Calculated properties

Crystal, Space group, Case, Functional, C displacement from the ideal lattice site [angstrom]
wurtzite BeO, P63mc, "C on Be's site, charge -4, C relaxed off the site, like an interstitial beside a vacancy", r2SCAN meta-GGA, 1.72
zinc-blende InAs, -, "C_As, charge state -1", r2SCAN meta-GGA, 0.00
β-Ga2O3, -, "C_O, O site with CN = 3 (two neighbors are tetrahedral Ga), charge 0, C off-center after relaxation", r2SCAN meta-GGA, 0.58
zinc-blende GaAs, -, "C_Ga, charge state q = 0, spin S = 1/2", r2SCAN meta-GGA, 0.01
monoclinic HfO2, "P21/c, #14", "C_O, O site with CN = 3, charge q = +4, C off-site after optimization, akin to a close interstitial–vacancy pair", r2SCAN meta-GGA, 1.16
zinc-blende AlAs, "F-43m, #216", "C_As, charge state -1", r2SCAN meta-GGA, 0.00
AlSb, F-43m, "C on Sb's site, charge -1", r2SCAN meta-GGA, 0.00
wurtzite AlN, -, "C_N, charge state q = 0, spin S = 1/2", r2SCAN meta-GGA, 0.07